Simulation summary

r²SCAN+rVV10 predicts that the etch step *RuO2Cl + *Cl → RuO2Cl2(g) (the Ru is an adatom, and takes Cl from the terrace) on Ru(0001) with 1.0 Cl per nm² on its terrace (1.01 nm² cell) (remark: not checked against measurements; no saddle was found; the initial surface has a lower form) has an activation barrier of 6.47 eV.
transition-state theory on optB88-vdW//r²SCAN+rVV10 gives the reaction O-H* + TiBr4 → O-TiBr3* + HBr on OH-terminated amorphous SiO2 (4.1 OH nm⁻²) (lateral cell area 1.45 nm², under 10 Pa of gas) (remark: r2SCAN+rVV10 missed its lab check on sticking probabilities; a higher saddle may lie on the way; a lower path may exist; one patch of a glass that a learned potential made; the slab has a lower form) a log10 of the reverse rate constant in s⁻¹ (250 °C) of 9.0 and a log10 of the reaction probability per collision (250 °C) of -2.7.
scalar-relativistic MP2 gives an isolated neutral Ge–Ge atom pair (lowest electronic state found, unrestricted calculation) (remark: unlike r2SCAN's) a net number of unpaired spins (1.8 Å apart) of 0.00.
HSE06 on r²SCAN geometries predicts that an O atom (bonded to 3 In; 3.70 Å from the defect) at an O vacancy (charge 0; the missing O was bonded to 3 In; nearest metals In at 1.7 Å, In at 2.0 Å, In at 2.6 Å, Zn at 3.3 Å and In at 3.6 Å) in amorphous In-Ga-Zn oxide (In:Ga:Zn = 3:1:1) (remark: such values missed their lab check; a learned potential made the glass) has a quadrupole coupling C_Q of ¹⁷O of 4.88 MHz.
r²SCAN ΔSCF on r²SCAN+rVV10 geometries predicts that an O atom (in C5H9O2; bonded to C, and to Zr of the surface; accepting an H bond from O; one of 2 alike) of reacted tBuCOOH (split into C5H9O2 (on Zr) and H (on O)) on OH-terminated m-ZrO2(-111) (4.5 bridging OH nm⁻²) (areal coverage of 0.75 per square nanometer) (remark: not checked against measurements; other products may be lower) has a core-level O 1s binding-energy shift (relative to O bonded to C in gaseous tBuCOOH) of -1.35 eV, an initial-state part of the O 1s shift (relative to O bonded to C in gaseous tBuCOOH) of 0.40 eV and a final-state (screening) part of the O 1s shift (relative to O bonded to C in gaseous tBuCOOH) of -1.75 eV.
DFT-r2SCAN predicts that B-doped Σ7 (321)[-111] symmetric tilt grain boundary in bcc W (1 solute atom per 0.94 nm²) (remark: not checked against measurements) has a free-surface segregation energy from an interstitial site in bulk W (negative if bound) (solute left where the cleavage finds it) of -2.71 eV.
harmonic transition-state theory on RPBE//rev-vdW-DF2 gives HfCl2_ad + H_ad → HfCl_ad + HCl_ad on HfSi(210) (Si-terminated, b < c < a) (remark: freeing the products takes more than this barrier; the saddle is mainly another motion than the bond's breaking; a reactant or product has no intact minimum) a log10 of the forward rate constant in s⁻¹ (200 °C, per site at unit coverages) of -13.1, a log10 of the forward rate constant in s⁻¹ (300 °C, per site at unit coverages) of -8.2 and a log10 of the forward rate constant in s⁻¹ (400 °C, per site at unit coverages) of -4.8.
HSE06 on r²SCAN geometries predicts that a Ga atom (bonded to 4 O; 4.00 Å from the defect) at interstitial H (charge -1; as H on metal; nearest metals Ga at 1.7 Å, In at 2.3 Å, Ga at 2.5 Å, In at 2.8 Å and In at 3.1 Å) in amorphous oxide of In and Ga in the atomic ratio 1:5 (remark: such values missed their lab check; a learned potential made the glass; usually not the lowest form at this charge) has a quadrupole coupling C_Q of ⁷¹Ga of 10.2 MHz.